AgW19Te6Se32 (R3) by r2SCAN+rVV10 => modulus of rigidity 23 GPa, modulus of elasticity 55 GPa
In(TeO4)(OH) (P-1, #2) by r²SCAN => modulus of rigidity 16 GPa, modulus of elasticity 41 GPa
tau-Ni21Sn2B6 by r²SCAN => modulus of rigidity 87 GPa, modulus of elasticity 233 GPa
Zn7Ge(SH)12F4 (C2, #5) by r²SCAN => modulus of rigidity 7 GPa, modulus of elasticity 18 GPa
BaZnSe2 (Pnma, #62) by r2SCAN+rVV10 => modulus of rigidity 23 GPa, modulus of elasticity 59 GPa
RbCa2Th2Ti4VO16 (P-1, #2) by r²SCAN => modulus of rigidity 52 GPa, modulus of elasticity 136 GPa
TiCoRu2Al2 (P3m1, #156) by r²SCAN => modulus of rigidity 122 GPa, modulus of elasticity 307 GPa
CsIr4Ga4 (P4/mmm, #123) by GGA-PBEsol => modulus of rigidity 43 GPa, modulus of elasticity 101 GPa
RhPO4 (Pnma) by r²SCAN => modulus of rigidity 82 GPa, modulus of elasticity 206 GPa
Cu2Ti5O11 (C2/m, #12) by r2SCAN+U => modulus of rigidity 37 GPa, modulus of elasticity 102 GPa
Rb2Ba2Mn3TeO12 (P-3m1, #164) by r2SCAN+U => modulus of rigidity 17 GPa, modulus of elasticity 48 GPa
Ag2BiCu4O8 (Cmmm, #65) by r²SCAN => modulus of rigidity 19 GPa, modulus of elasticity 54 GPa
Mg5TeSe3S (P21) by r²SCAN => modulus of rigidity 17 GPa, modulus of elasticity 46 GPa
Co2PtGe4As2 (P21/c, #14) by r²SCAN => modulus of rigidity 76 GPa, modulus of elasticity 190 GPa
Th2CTe (R-3m, #166) by r²SCAN => modulus of rigidity 57 GPa, modulus of elasticity 145 GPa
Ba3FeSi2O8 (C2/m, #12) by r²SCAN => modulus of rigidity 47 GPa, modulus of elasticity 121 GPa
Mg3Ti4GeO12 (R-3, #148) by r²SCAN => modulus of rigidity 35 GPa, modulus of elasticity 87 GPa
MnTeO5 (P21/c, #14) by r2SCAN+U => modulus of rigidity 105 GPa, modulus of elasticity 254 GPa
PdInSb (F-43m, #216) by r²SCAN => modulus of rigidity 24 GPa, modulus of elasticity 65 GPa
PrPtGa2 (Cmcm, #63) by r²SCAN => modulus of rigidity 42 GPa, modulus of elasticity 109 GPa
Sc2HfPt3SnSb2 (P-4m2, #115) by r2SCAN+rVV10 => modulus of rigidity 65 GPa, modulus of elasticity 169 GPa
ZnBe4Se5 (I-4, #82) by r²SCAN => modulus of rigidity 50 GPa, modulus of elasticity 123 GPa
BaRhSi (P213, #198) by r²SCAN => modulus of rigidity 17 GPa, modulus of elasticity 46 GPa
Ag2AuIn3O6 (C2/m, #12) by r2SCAN+rVV10 => modulus of rigidity 33 GPa, modulus of elasticity 91 GPa
Rb3Lu2Sc7Te12 (C2/m, #12) by r2SCAN+rVV10 => modulus of rigidity 26 GPa, modulus of elasticity 65 GPa
RhInSn (Fmmm, #69) by r²SCAN => modulus of rigidity 48 GPa, modulus of elasticity 124 GPa
La6GeTe7 (R3, #146) by r2SCAN+rVV10 => modulus of rigidity 31 GPa, modulus of elasticity 79 GPa
LaCuTe2 (Pnma) by r2SCAN+rVV10 => modulus of rigidity 20 GPa, modulus of elasticity 54 GPa
stannite-type copper zinc tin sulphide by r2SCAN+rVV10 => modulus of rigidity 31 GPa, modulus of elasticity 83 GPa
KHf2TaN4 (P63mc, #186) by r²SCAN => modulus of rigidity 104 GPa, modulus of elasticity 260 GPa
Sr3Ir2O7 (P2/c, #13) by r²SCAN => modulus of rigidity 53 GPa, modulus of elasticity 143 GPa
K3Li4Ba4Zn4GaF24 (R3m, #160) by r²SCAN => modulus of rigidity 36 GPa, modulus of elasticity 91 GPa